## reaction Al(N(CH3)3)* → Al* + N(CH3)3* on Al-terminated θ-CuAl2(001)
RPBE//rev-vdW-DF2 results
activation energy (Ea) relative to the adsorbed reactant state: 0.45 eV

## cleavage of iodine from surface-bound SiI3OCH3, with SiI2OCH3 and I both staying adsorbed, on TaSi2(10-12) terminated by silicon
optB88-vdW//rev-vdW-DF2 results
remark: the same calculation in rev-vdW-DF2 missed its lab check
activation energy (Ea) relative to the adsorbed reactant state: 0.21 eV
Ea,app (from the gas-phase reactant): -0.57 eV

## dissociation step CH2C(C)NH2(ad) → CH2CC(ad) + NH2(ad) on β-Mo2N(001) with mixed Mo/N termination
r2SCAN+rVV10//rev-vdW-DF2 results
remark: the same calculation in rev-vdW-DF2 missed its lab check; the program warned about an electronic state
activation energy (Ea) relative to the adsorbed reactant state: 1.12 eV

## AlH(CH3)2Cl* → Al(CH3)2Cl* + H* step on the Al-terminated γ-TiAl(110) slab
r2SCAN+rVV10//rev-vdW-DF2 results
remark: the same calculation in rev-vdW-DF2 missed its lab check; a bond is so stretched that an adsorbate may be little more than its pieces; the saddle has no imaginary mode on a rigid slab; the slab's lower magnetic state isn't used
activation energy (Ea) relative to the adsorbed reactant state: 0.02 eV

## CHOH* → CH* + OH* on Ru(10-15)
RPBE//rev-vdW-DF2 results
activation energy (Ea) relative to the adsorbed reactant state: 0.84 eV

## Ta(CH3OH)(NH2)* → Ta(NH2)* + CH3OH* on TaN(10-11) (ε phase, N-term.)
rev-vdW-DF2 results
remark: this method missed its lab check
activation energy (Ea) relative to the adsorbed reactant state: 0.73 eV

## O atom transfer from adsorbed cyclo[C(CH2CH3)(O)CHCHCHCH] to the Rh(111) surface to leave adsorbed EtCp
optB88-vdW//rev-vdW-DF2 results
remark: the same calculation in rev-vdW-DF2 missed its lab check
activation energy (Ea) relative to the adsorbed reactant state: 0.38 eV

## the reaction CH2C(CH2)NH2* → CH2C(CH2)NH* + H* on Cu(111)
rev-vdW-DF2 results
remark: this method missed its lab check
activation energy (Ea) relative to the adsorbed reactant state: 1.44 eV